Computed values

At the hybrid DFT (HSE06) level, Li$_{6}$SiS$_{4}$I$_{2}$ (P1) shows a calculated minimum direct band gap of 4.39 eV.

At the r2SCAN+rVV10 level, BaRaSiS$_{4}$ (Pnma) shows a calculated minimum direct band gap of 3.70 eV.

At the DFT (r2SCAN) level, AlSr$_{2}$SbO$_{6}$ (Cmcm) shows a calculated minimum direct band gap of 2.37 eV.

At the hybrid DFT (HSE06) level, LiOH·H2O (C2/m) shows a calculated minimum direct band gap of 6.79 eV.